Simulation summary

[DFT (r2SCAN)] MoRe3O12 (space group #123): D(E) averaged from about 0.4 eV below to about 0.4 eV above EF = 0.202 states/eV per atom
[DFT (r2SCAN)] CsCl-type rhodium aluminide: compression modulus = 215 GPa
[DFT-PBE] HZO (HfZrO4) (space group #11): volume per atom = 11 A^3/atom
[WC] platinum diselenide (PtSe2), isolated sheet: electron affinity = 4.3 eV
[DFT-PBEsol] β-MoB (space group Cmcm), (001) surface, 6.1 Å film: work function φ = 4.4 eV
[BLYP] MoSSe (space group C2/m) (remark: doubtful): me* = 0.58 m0
[DFT-PBEsol] hafnium orthosilicate (HfSiO4) (space group #65), Sb_Si, 1 in 4 (remark: doubtful): total magnetization of the cell = 0.240 μ_B, highest spin magnetic moment among all atomic sites = 0.063 μ_B
[PET-OMat-S (machine-learned potential)] InScN2 (space group #10): volume per atom = 12 A^3/atom
[DFT-PBEsol] cubic FeVSb: computed energy band gap = 0.3 eV
[vdW-DF] Pd3P2S8 (space group P-3m1) (remark: doubtful: it includes the strain energy of another functional's geometry): E_f = -0.4 eV/atom
[DFT-PBE] GaInNSb (space group #160), Co_Ga, 1 in 7: a-axis lattice constant = 3.879 Å, lattice constant c = 20.07 Å, average nearest-neighbor distance at the doped site = 1.790 Å, relative change in volume per atom = -3.020 %
[DFT-PBE] PbCa2F6 (space group #164): E_f = -3.4 eV/atom